{"compound": "cubic RuAl", "space_group": "Pm3̄m", "system": "Sc substituting for Ru at the (110) antiphase boundary, fault vector 1/2[11̄1], slid laterally off the ideal configuration", "method": "r2SCAN", "remark": "not checked against measurements", "ΔE_seg (site adjacent to the fault plane, nearest position, negative = segregation favored) [eV]": 0.104, "ΔE_seg (most favorable site near the fault, negative = segregation favored) [eV]": -0.021}
{"compound": "one I atom in Ti(0001) (substitutional site, top surface layer)", "system": "relaxed I position: off-site", "method": "rev-vdW-DF2", "remark": "this method missed its lab check on pure metals; magnetic, but relaxed without spin; metastable, as a structure with a displaced host atom lies lower; reference state: magnetic, but relaxed without spin", "segregation energy relative to the equivalent site 4.5 Å below the surface (negative if this site is favored) [eV]": -2.57}
{"compound": "hexagonal SiC", "space_group": "P6₃mc", "system": "interstitial lithium at a (0001) single Shockley-type stacking fault, (3,1) in Zhdanov notation,, 4H, Zhdanov sequence towards the Si face, q = +1", "method": "PBEsol on rescaled r2SCAN geometries (VASP)", "remark": "not checked against measurements; uncertain by about 0.005 eV from the potential step across the fault", "ΔE_seg (most stable site in or adjacent to the polar fault vs. the side where the guest is lower in energy, < 0 if bound) [eV]": 0.013}
{"compound": "Al", "space_group": "Fm-3m", "system": "Y on Al's site at the top of the slip by 1/6[11-2] on (111)", "method": "PBEsol on r2SCAN geometries", "remark": "not checked against measurements", "ΔE_seg (site adjacent to the fault plane, nearest position, negative = segregation favored) [eV]": -0.314}
{"compound": "cubic Mo", "space_group": "Im3̄m", "system": "Nb_Mo at the unstable stacking fault along the 1/2[111̄] slip path on (112)", "method": "PBEsol on r2SCAN geometries", "remark": "not checked against measurements", "ΔE_seg (site adjacent to the fault plane, nearest position, negative = segregation favored) [eV]": 0.039}
{"compound": "substitutional O at the Co site 0.9 Å below the Co/Si-terminated CoSi(100) surface", "system": "relaxed O position: off-site", "method": "r2SCAN+rVV10 on rescaled rev-vdW-DF2 geometries", "remark": "the same calculation in rev-vdW-DF2 missed its lab check on pure metals; the slab may have a lower magnetic state", "segregation energy relative to the equivalent site 4.3 Å below the surface (negative if this site is favored) [eV]": -2.67}
{"compound": "cubic IrAl", "space_group": "Pm3̄m", "system": "Pd substituting for Al at the (110) antiphase boundary, fault vector 1/2[11̄1], slid laterally off the ideal configuration", "method": "r2SCAN", "remark": "not checked against measurements; the reference site may not be converged", "ΔE_seg (site adjacent to the fault plane, nearest position, negative = segregation favored) [eV]": 0.175}
{"compound": "hexagonal Re", "space_group": "P6₃/mmc", "system": "Cu_Re at the (0001) I2 stacking fault", "method": "r2SCAN", "remark": "not checked against measurements", "ΔE_seg (site adjacent to the fault plane, nearest position, negative = segregation favored) [eV]": 0.164, "ΔE_seg (most favorable site near the fault, negative = segregation favored) [eV]": 0.043}